Computed values

Task: estimate the DFT-PBEsol result for a (112̄0) slab of Al₂GaAs₃ (space group P3m1, No. 156) (8.0 Å thin film).
Answer: mean nearest-neighbour (NN) spacing 2.443 Å, geometric slab thickness excluding atomic radii 6.551 Å and shortest interatomic distance 2.429 Å

Q: What does DFT-PBE give for a (100) slab of hafnium disilicide (HfSi₂) (space group Fddd, No. 70) (5.1 Å thin film)?
A: The mean nearest-neighbour (NN) spacing is 2.523 Å, the geometric slab thickness excluding atomic radii is 3.642 Å and the shortest interatomic distance is 2.462 Å.

Q: What does DFT (r2SCAN) give for the (110) surface of Na3Cl2Br (space group I4/mmm) (11.4 Å film)?
A: The mean nearest-neighbour (NN) spacing is 2.788 Å, the geometric slab thickness excluding atomic radii is 9.022 Å and the shortest interatomic distance is 2.743 Å.

Task: estimate the rev-vdW-DF2 result for a 2D sheet of ferrous chloride (FeCl₂) (space group R3̄m, No. 166) (2 monolayers).
Answer: mean nearest-neighbour (NN) spacing 2.449 Å, height difference Δz between the highest and lowest atoms 8.725 Å and average interlayer spacing 5.901 Å

Task: estimate the DFT-PBE result for a (110) slab of HfWTe₈ (space group P422, No. 89) (14.0 Å thin film).
Answer: mean nearest-neighbour (NN) spacing 2.828 Å, geometric slab thickness excluding atomic radii 13.45 Å and shortest interatomic distance 2.724 Å

Q: What does DFT-PBEsol give for a (0001) slab of beta-silicon nitride (4.4 Å thin film)?
A: The mean nearest-neighbour (NN) spacing is 1.669 Å, the geometric slab thickness excluding atomic radii is 3.615 Å and the shortest interatomic distance is 1.612 Å.

Q: What does DFT-PBEsol give for a (110) slab of indium antimonide (InSb) (11.5 Å thin film)?
A: The mean nearest-neighbour (NN) spacing is 2.813 Å, the geometric slab thickness excluding atomic radii is 9.777 Å and the shortest interatomic distance is 2.794 Å.

Q: What does DFT-PBE give for a (110) slab of YSc₂In₂N₅ (space group C2/m, No. 12) (9.4 Å thin film)?
A: The mean nearest-neighbour (NN) spacing is 2.151 Å, the geometric slab thickness excluding atomic radii is 8.816 Å and the shortest interatomic distance is 1.967 Å.

Task: estimate the DFT-PBEsol result for a (010) slab of Hg₂SSe (space group Cm, No. 8) (8.5 Å thin film).
Answer: mean nearest-neighbour (NN) spacing 2.520 Å, geometric slab thickness excluding atomic radii 6.876 Å and shortest interatomic distance 2.396 Å

Task: estimate the DFT-PBEsol result for a (112̄0) slab of WC-type niobium nitride (7.3 Å thin film).
Answer: mean nearest-neighbour (NN) spacing 2.130 Å, geometric slab thickness excluding atomic radii 5.681 Å and shortest interatomic distance 2.041 Å

Q: What does DFT-PBEsol give for a (111) slab of fluorite-type cobalt disilicide (space group Fm3̄m, No. 225) (12.3 Å thin film)?
A: The mean nearest-neighbour (NN) spacing is 2.282 Å, the geometric slab thickness excluding atomic radii is 10.46 Å and the shortest interatomic distance is 2.266 Å.

Task: estimate the DFT-PBEsol result for a (001) slab of MgFe₂O₃ (space group I4/mmm, No. 139) (19.3 Å thin film).
Answer: mean nearest-neighbour (NN) spacing 2.082 Å, geometric slab thickness excluding atomic radii 17.33 Å and shortest interatomic distance 2.064 Å

Task: estimate the DFT-PBE result for a (100) slab of SbGa₂P₂As (space group Imm2, No. 44) (7.8 Å thin film).
Answer: mean nearest-neighbour (NN) spacing 2.465 Å, geometric slab thickness excluding atomic radii 6.405 Å and shortest interatomic distance 2.368 Å

Q: What does DFT-PBE give for a (101̄0) slab of ScHf₃ (space group P6₃/mmc, No. 194) (11.1 Å thin film)?
A: The mean nearest-neighbour (NN) spacing is 3.087 Å, the geometric slab thickness excluding atomic radii is 9.298 Å and the shortest interatomic distance is 3.045 Å.

Task: estimate the DFT-PBEsol result for the (110) surface of Heusler TiCo2Sn (space group Fm-3m) (4.2 Å film).
Answer: mean nearest-neighbour (NN) spacing 2.343 Å, geometric slab thickness excluding atomic radii 2.663 Å and shortest interatomic distance 2.259 Å

Q: What does DFT-PBE give for a (001) slab of Sr₂HfZrO₆ (space group P2₁/c, No. 14) (11.7 Å thin film)?
A: The mean nearest-neighbour (NN) spacing is 2.122 Å, the geometric slab thickness excluding atomic radii is 10.68 Å and the shortest interatomic distance is 1.921 Å.